{"formula": "amorphous phase of InGaZnO4 (3 K/ps quench)", "case": "Zn atom (bonded to 4 O; 2.74 Å from the defect) at an O vacancy (charge +2; the missing O was bonded to 1 In, 1 Ga and 1 Zn; nearest metals Ga at 2.2 Å, In at 2.3 Å, Zn at 2.3 Å, Zn at 2.7 Å and Zn at 3.2 Å)", "xc": "r2SCAN meta-GGA", "remark": "such values missed their lab check; a learned potential made the glass", "quadrupole coupling C_Q of ⁶⁷Zn [MHz]": 25.3, "field-gradient asymmetry η": 0.72}